| Compound | Space group | Theory | Isochoric specific heat at 298 K [J/(g K)] |
|---|---|---|---|
| MgZr<sub>2</sub>O<sub>5</sub> | Cmcm | r2SCAN meta-GGA | 0.529 |
| Ca(N<sub>3</sub>)<sub>2</sub>·2H<sub>2</sub>O | P2<sub>1</sub>/c | r2SCAN+rVV10 | 1.11 |
| Ba<sub>2</sub>HI<sub>2</sub>F | P-4m2 | r2SCAN+rVV10 | 0.237 |
| CsFeI3 | C2/c | r2SCAN+U+rVV10 | 0.216 |
| AgCu4(AsO4)3 | C2/c | r2SCAN meta-GGA | 0.482 |
| ZnGeAsP | I212121 | r2SCAN meta-GGA | 0.370 |
| Ca4BiPO | I4mm | r2SCAN meta-GGA | 0.385 |
| Ag2CdSiTe3Se | Cm | r2SCAN+rVV10 | 0.233 |